Rb3KCu2As2 (Pm) by DD-PBE0 → calculated direct band gap 1.817 eV
Cs2Rb2Hg2PAs (Pm) by rSCAN (remark: doubtful: it includes the strain energy of another functional's geometry) → E_form -0.28 eV/atom
C10H10O2S2 (C2/c), -0.75% biaxial strain in the (010) plane by HSE06+D3 (remark: doubtful) → mh* (harmonic average over directions) 3.881 m_0
KBaHgSb (P42/mmc) by MACE-MPA-0+D3(BJ) (machine-learned potential) → energy per atom referenced to the F-43m atomic arrangement 28.86 meV/atom
Fe3GaCd2 (P4/mmm), in the unit cell of Fe3GaAl2 by DFT (LDA) → largest on-site spin moment 1.732 μB, μ_orb of the most magnetic element 0.048 μB
CuHSe (Ama2) by DFT (PBEsol) → atomic volume 14.6 Å³ per atom
Si2Ge3C (P3m1) by MACE-MPA-0 (machine-learned potential) → E_form 0.34 eV/atom
LiUFe4As4 (Cmmm) by PET-OMat-S (machine-learned potential) → isotropic shear modulus μ (Hill approximation) 50.96 GPa, E_Hill 131.7 GPa, VRH Poisson's ratio 0.293, polycrystalline longitudinal sound velocity 4.593 km s⁻¹, transverse elastic wave velocity in the polycrystal 2.486 km s⁻¹, ΘD (elastic) 331.5 K
Al5As4Bi (I-4) by HLE16 → CBM effective mass 0.10 m_0
IrCo2Ni8 (C2/m), -2% uniaxial strain along [010] by DFT (PBEsol) → atomic volume 10.7 Å³ per atom
Mn2Fe2PtNi3 (C2/m) by DFT (PBEsol) → average Pt-site bond length (12 nearest neighbors) 2.543 Å
Pd8Tl (I4/mmm) by GFN1-xTB (tight binding) (remark: without LO-TO splitting) → ω_max(Γ) 160 1/cm